Computed values

## Zn4 cluster on Ti(0001), lowest heaped or upright form
DFT-PBEsol results
remark: the program warned about an electronic state; the slab's magnetism may be an artefact
closest Zn···Zn contact within the cluster: 2.52 angstrom
nearest-neighbor distance to a surface Ti atom: 2.64 angstrom
net Hirshfeld spin moment of the cluster: 0.0 Bohr magnetons
cluster–support adhesion energy, E_adh (gas-phase cluster fixed in the adsorbed geometry as reference, positive for binding): 5.39 eV

## a 4-atom Zn cluster on monolayer MoTe2, lowest heaped or upright form
r²SCAN+rVV10 results
closest Zn···Zn contact within the cluster: 2.57 angstrom
nearest-neighbor distance to a surface Te atom: 3.09 angstrom
total Bader charge of the cluster: 0.12 e
net Hirshfeld spin moment of the cluster: 0.0 Bohr magnetons
cluster–support adhesion energy, E_adh (gas-phase cluster fixed in the adsorbed geometry as reference, positive for binding): 0.64 eV